Simulation summary

rearranged bare monoclinic HfO2(001) after adsorption of 0.9 HF/nm², surface unit cell of 1.05 nm²; RPBE//r²SCAN+rVV10; modification-induced vacuum level shift, measured against the potential deep inside the slab 0.03 eV
AlN(0001) with every outermost Al singly capped (NH2:NH3 = 3:1), following NH2 → Br ligand exchange at 6.0 nm⁻², surface unit cell of 1.00 nm²; rev-vdW-DF2//r²SCAN+rVV10 (remark: a rebuilt layer, which a real surface needn't reach; the polar slab has an unscreened field); modification-induced vacuum level shift, measured against the potential deep inside the slab 1.52 eV
Si(110) with top-site H termination (one H per top Si atom) and 0.8 F per nm² substituted for H, surface unit cell of 1.25 nm²; rev-vdW-DF2//r²SCAN+rVV10 (remark: r2SCAN+rVV10 missed its lab check on level shifts); modification-induced vacuum level shift, measured against the potential deep inside the slab 0.14 eV
β-Si3N4(10-10) after 6.0 exchange reactions per nm² on the bare surface, each replacing 2 N with 3 O, surface unit cell of 1.32 nm²; r²SCAN+rVV10 (remark: the slab may be too thin); modification-induced vacuum level shift, measured against the potential deep inside the slab -0.60 eV
surface-fluorinated α-Al2O3(0001) having 15.3 bridge-bonded F/nm² and then taking up 2.9 HF/nm², surface unit cell of 1.37 nm²; rev-vdW-DF2//r²SCAN+rVV10 (remark: a rebuilt layer, which a real surface needn't reach); modification-induced vacuum level shift, measured against the potential deep inside the slab -0.27 eV
rearranged model of amorphous SiO2 with OH termination in which chlorine replaces 1.4 OH groups per square nanometer, surface unit cell of 1.45 nm²; rev-vdW-DF2//r²SCAN+rVV10 (remark: one patch of a glass that a learned potential made); modification-induced vacuum level shift, measured against the potential deep inside the slab 0.27 eV